Computed values

According to r²SCAN + spin-orbit coupling, electrons in lanthanum oxyorthosilicate in C2/c, No. 15 has a Seebeck coefficient at 900 K and a carrier concentration of 1e+18 cm⁻³ of -606 μV/K, a Seebeck coefficient at 900 K and a carrier concentration of 1e+19 cm⁻³ of -408 μV/K, a Seebeck coefficient at 900 K and a carrier concentration of 1e+20 cm⁻³ of -214 μV/K and a Seebeck coefficient at 900 K and a carrier concentration of 1e+21 cm⁻³ of -33 μV/K.
At the HSE06 + spin-orbit coupling level, holes in lanthanum magnesium titanate in P21/c, No. 14 shows a Seebeck coefficient at 900 K and a carrier concentration of 1e+18 cm⁻³ of 838 μV/K, a Seebeck coefficient at 900 K and a carrier concentration of 1e+19 cm⁻³ of 640 μV/K, a Seebeck coefficient at 900 K and a carrier concentration of 1e+20 cm⁻³ of 442 μV/K and a Seebeck coefficient at 900 K and a carrier concentration of 1e+21 cm⁻³ of 251 μV/K.
At the HSE06 + spin-orbit coupling level, electrons in Sr2ScNbO6 in C2/m shows a Seebeck coefficient at 900 K and a carrier concentration of 1e+18 cm⁻³ of -754 μV/K, a Seebeck coefficient at 900 K and a carrier concentration of 1e+19 cm⁻³ of -556 μV/K, a Seebeck coefficient at 900 K and a carrier concentration of 1e+20 cm⁻³ of -361 μV/K and a Seebeck coefficient at 900 K and a carrier concentration of 1e+21 cm⁻³ of -179 μV/K.
According to r²SCAN + spin-orbit coupling, electrons in ordered GeTe0.8S0.2 in Imm2, No. 44 (remark: The undoped crystal's own electrons and holes change the coefficient by 10 μV/K or more up to 10¹⁹ per cm³ at 600 K and up to 10²⁰ at 900 K, and the second set's often at heavier doping and lower temperature too. Those values, of which some even have their sign reversed, hang on the gap, and on giving electrons and holes the same relaxation time. r2SCAN usually makes a gap too narrow. HSE06 gives these bands a gap of 0.47 eV) has a Seebeck coefficient at 900 K and a carrier concentration of 1e+18 cm⁻³ of 91 μV/K, a Seebeck coefficient at 900 K and a carrier concentration of 1e+19 cm⁻³ of -14 μV/K, a Seebeck coefficient at 900 K and a carrier concentration of 1e+20 cm⁻³ of -274 μV/K and a Seebeck coefficient at 900 K and a carrier concentration of 1e+21 cm⁻³ of -154 μV/K.
According to HSE06 + spin-orbit coupling, holes in Y2ScAlO6 in P21/c has a Seebeck coefficient at 900 K and a carrier concentration of 1e+18 cm⁻³ of 806 μV/K, a Seebeck coefficient at 900 K and a carrier concentration of 1e+19 cm⁻³ of 608 μV/K, a Seebeck coefficient at 900 K and a carrier concentration of 1e+20 cm⁻³ of 411 μV/K and a Seebeck coefficient at 900 K and a carrier concentration of 1e+21 cm⁻³ of 226 μV/K.
According to HSE06 + spin-orbit coupling, holes in Sr2Te3O8 in C2/c, No. 15 (remark: The holes are so heavy that they may hop rather than move in bands, which the calculation assumes) has a Seebeck coefficient at 900 K and a carrier concentration of 1e+18 cm⁻³ of 804 μV/K, a Seebeck coefficient at 900 K and a carrier concentration of 1e+19 cm⁻³ of 606 μV/K, a Seebeck coefficient at 900 K and a carrier concentration of 1e+20 cm⁻³ of 408 μV/K and a Seebeck coefficient at 900 K and a carrier concentration of 1e+21 cm⁻³ of 207 μV/K.
According to HSE06 + spin-orbit coupling, electrons in verbeekite (palladium diselenide) has a Seebeck coefficient at 900 K and a carrier concentration of 1e+18 cm⁻³ of -223 μV/K, a Seebeck coefficient at 900 K and a carrier concentration of 1e+19 cm⁻³ of -385 μV/K, a Seebeck coefficient at 900 K and a carrier concentration of 1e+20 cm⁻³ of -264 μV/K and a Seebeck coefficient at 900 K and a carrier concentration of 1e+21 cm⁻³ of -100 μV/K.
According to r²SCAN + spin-orbit coupling, holes in SrAg2GeSeS3 in P1, No. 1 (remark: The undoped crystal's own electrons and holes change the coefficient by 10 μV/K or more up to 10¹⁸ per cm³ at 900 K, and the second set's often at heavier doping and lower temperature too. Those values hang on the gap, and on giving electrons and holes the same relaxation time. r2SCAN usually makes a gap too narrow. HSE06 gives these bands a gap of 1.25 eV) has a Seebeck coefficient at 900 K and a carrier concentration of 1e+18 cm⁻³ of 372 μV/K, a Seebeck coefficient at 900 K and a carrier concentration of 1e+19 cm⁻³ of 342 μV/K and a Seebeck coefficient at 900 K and a carrier concentration of 1e+20 cm⁻³ of 162 μV/K.
According to HSE06 + spin-orbit coupling, holes in K2AgVS4 in Fddd, No. 70 has a Seebeck coefficient at 900 K and a carrier concentration of 1e+18 cm⁻³ of 739 μV/K, a Seebeck coefficient at 900 K and a carrier concentration of 1e+19 cm⁻³ of 541 μV/K, a Seebeck coefficient at 900 K and a carrier concentration of 1e+20 cm⁻³ of 344 μV/K and a Seebeck coefficient at 900 K and a carrier concentration of 1e+21 cm⁻³ of 164 μV/K.
At the HSE06 + spin-orbit coupling level, electrons in alpha-gold monoselenide shows a Seebeck coefficient at 900 K and a carrier concentration of 1e+18 cm⁻³ of -26 μV/K, a Seebeck coefficient at 900 K and a carrier concentration of 1e+19 cm⁻³ of -26 μV/K, a Seebeck coefficient at 900 K and a carrier concentration of 1e+20 cm⁻³ of -33 μV/K and a Seebeck coefficient at 900 K and a carrier concentration of 1e+21 cm⁻³ of -58 μV/K.
According to r²SCAN + spin-orbit coupling, electrons in CuGaOS in P21/c, No. 14 (remark: The undoped crystal's own electrons and holes change the coefficient by 10 μV/K or more up to 10¹⁸ per cm³ at 600 K and up to 10¹⁹ at 900 K, and the second set's often at heavier doping and lower temperature too. Those values hang on the gap, and on giving electrons and holes the same relaxation time. r2SCAN usually makes a gap too narrow. HSE06 gives these bands a gap of 1.33 eV) has a Seebeck coefficient at 900 K and a carrier concentration of 1e+18 cm⁻³ of -181 μV/K, a Seebeck coefficient at 900 K and a carrier concentration of 1e+19 cm⁻³ of -194 μV/K and a Seebeck coefficient at 900 K and a carrier concentration of 1e+20 cm⁻³ of -96 μV/K.
According to HSE06 + spin-orbit coupling, holes in RuBi4I2 in I4/m has a Seebeck coefficient at 900 K and a carrier concentration of 1e+18 cm⁻³ of -308 μV/K, a Seebeck coefficient at 900 K and a carrier concentration of 1e+19 cm⁻³ of 295 μV/K, a Seebeck coefficient at 900 K and a carrier concentration of 1e+20 cm⁻³ of 348 μV/K and a Seebeck coefficient at 900 K and a carrier concentration of 1e+21 cm⁻³ of 149 μV/K.